First-principles data

Se–F bond in gas-phase SeF
functional: r2SCAN-D4//ωB97X-D3(BJ)
remark: not checked against measurements
bond dissociation energy at 0 K: 3.49 eV